Computed values

Task: estimate the r²SCAN+rVV10 result for a surface Si atom (bonded to 4 Ni, and to N of the adsorbate; level with the adsorbate-free surface's top heavy atom) beside intact adsorbed pyrrole on clean NiSi(010) surface (indexed in Pnma with b as the shortest axis) (surface concentration Γ = 0.89 nm⁻²) (remark: the thin slab distorts; the surface is metastable, as it has a lower form).
Answer: minimum bond distance r<sub>min</sub>(Si–Ni) 2.28 Å, largest bond length d(Si–Ni) 2.37 Å and Si–N bond length to the adsorbate 2.00 Å